{"formula": "otherwise H-covered Si(001)-2×1", "case": "band of the wag of SiH2 bonded to Cl and Ge (one mode per cell) at the reacting site after the step SiH2Cl2(g) → SiH2Cl* + Cl* (at the two atoms of one dimer (bare Si and bare Ge)), 2.4 nm² cell", "xc": "r2SCAN+rVV10", "remark": "not checked against measurements; this method's intensities are noisy on Si and Ge, and weak ones by twofold or more; the product may have lower forms", "IIR per cell (E ⊥ surface) [km/mol]": 150}
{"formula": "amorphous SiO2 with a surface OH density of 4.1 nm⁻²", "case": "band of the bend of OH bonded to Si (mixed with the Si-O stretch of OH bonded to Si; motion of the slab's own bonds; the 4th highest in wavenumber of 4 such; one mode per cell) at the reacting site after the step O-H* + O-MoCl4* → (O)2MoCl3* + HCl (earlier: MoCl5 binds at O-H and loses Cl as HCl), 1.5 nm² cell", "xc": "r2SCAN+rVV10", "remark": "not checked against measurements; one small patch, and a learned potential made the glass; the product may have lower forms", "IIR per cell (E ⊥ surface) [km/mol]": 1.1}